DFT results

Task: estimate the r²SCAN on r²SCAN+rVV10 geometries result for a surface Ru atom (bonded to 9 Ru, and to Al of the adsorbate; level with the adsorbate-free surface's top heavy atom) beside intact adsorbed AlCl3 on pristine ruthenium (0001) substrate (coverage = 0.99/nm2) (remark: at best metastable, as a reacted form is lower).
Answer: Bader effective charge of ruthenium in the ground state -0.60 e and final-state partial charge on Ru from Bader analysis, including the charge of the core hole -0.82 e

Q: What does r²SCAN on r²SCAN+rVV10 geometries give for a surface Ru atom (bonded to 6 Al and 4 Ru, and to C of the adsorbate; 0.1 Å above the adsorbate-free surface's top heavy atom; one of 2 alike) beside reacted CF2 (split into CF (on Ru) and F (on Al)) on bare RuAl(110) (coverage 1.00 per nm²) (remark: other products may be lower)?
A: The Bader effective charge of ruthenium in the ground state is -1.28 e and the final-state partial charge on Ru from Bader analysis, including the charge of the core hole is -1.25 e.